Formula & Symmetry & Case & Functional & Remark & Result \\
\hline
HgMg$_2$O$_4$Zn & P4mm, tetragonal & P4mm chemical order, 57% hetero-pairs & MACE-MPA-0 (machine-learned potential) & - & energy relative to the P4mm order with 29% unlike pairs -0.763 meV/atom \\
CN$_2$Zr$_3$ & C2/m, monoclinic & C2/m chemical order, 56% hetero-pairs & rSCAN & - & density of states within about 0.4 eV of the Fermi level 0.267 states/eV per atom \\
Cd$_3$S$_2$Se$_2$Zn & Pm, monoclinic & - & PBE & - & mean distance from the Zn site to its 4 nearest neighbours 2.454 Å \\
Sn3GeTe3Se & R3m & - & PBEsol & - & volume 29.3 Å³ per atom \\
Pt2Mo-type Ni$_2$V & - & - & LDA (VWN) & - & theoretical band gap 0.00 eV \\
CoGe$_5$O$_{14}$Sr$_3$ & P321, trigonal & - & PBE+U & - & volume 13.8 Å³ per atom \\
NaLaZr2O6 & Imm2 & +3.6% biaxial strain in the (001) plane, other dimensions held & SevenNet-0 (machine-learned potential) & without LO-TO splitting & highest zone-center phonon 687 cm⁻¹ \\
PbSnHf2O6 & P4/mmm & - & MACE-MPA-0 (machine-learned potential) & - & shear modulus (Hill average) 77.33 GPa; Young's modulus (Hill average) 201.6 GPa; elastic constant C11 319.3 GPa; elastic constant C12 95.78 GPa; elastic constant C13 97.04 GPa; elastic constant C33 319.9 GPa \\